transition-state theory on rev-vdW-DF2//r²SCAN+rVV10 run on amorphous SiO₂ with 4.1×10¹⁴ OH/cm², reaction OctPO3H2 → C8H18O3P* + H* (by O-H scission, opening one of the surface's Si-O bonds; OctPO3H2 = octylphosphonic acid), 2.90 nm² supercell, gas pressure 10 Pa (remark: this method missed its lab check on sticking probabilities; a lower path may exist; one patch of a glass that a learned potential made; the product can fall back, so it assumes a further step that takes 1 s; the slab has a lower form) finished: log₁₀ of the net reaction rate per surface site (s⁻¹) at 150 °C, side reactions ignored = -2.0, log₁₀ of the net reaction rate per surface site (s⁻¹) at 250 °C, side reactions ignored = -3.3, log₁₀ of the net reaction rate per surface site (s⁻¹) at 350 °C, side reactions ignored = -5.6, log₁₀ of the net reaction rate per surface site (s⁻¹) at 450 °C, side reactions ignored = -7.3
r²SCAN+rVV10//rev-vdW-DF2 run on dissociation of adsorbed AlBrI₂ into adsorbed AlBrI and an adsorbed I atom on Al-terminated γ-TiAl(110) (remark: this method puts whole depositions too far uphill; the slab's lower magnetic state isn't used) finished: reaction energy with each species adsorbed separately = -0.03 eV